GeZr2, slab cut parallel to the (100) plane, roughly 10 Å in thickness, outermost Zr sites occupied by Hf by DFT-LDA => mean density of states in a window of roughly ±0.2 eV centred on EF 1.108 states/eV per atom
VMo2 [P21/m], (001) surface, 14.9 Å film by HSE => mean density of states in a window of roughly ±0.2 eV centred on EF 0.521 states/eV per atom